CoAu5 (space group C2/m) by N12 (remark: doubtful: it includes the strain energy of another functional's geometry) => formation energy 0.13 eV atom⁻¹
cubic Zr4Ni5Pt3Sn4 (space group #215) by PET-OMat-S (machine-learned potential) (remark: without LO-TO splitting) => highest Γ-point phonon frequency 202 cm-1
trigonal CaCu2AsSb (space group #156) by PET-OMat-S (machine-learned potential) => lowest zone-centre optic mode frequency (negative when imaginary) 61.69 cm-1
CsNaTa2O6 (space group Amm2) by DFT-PBEsol (remark: doubtful) => average nearest-neighbor distance ⟨dNN⟩ 2.102 Å